Formula  Space group  Functional  G [GPa]  Young's modulus E [GPa]  Poisson's ratio  Crystal density [g/cc]  Bulk modulus of elasticity [GPa]  Universal anisotropy factor AU
NiCrTiS4 (nickel chromium titanium sulfide)  Imma, No. 74  DFT-r2SCAN  44.3  114  0.28  3.97  86.1  0.17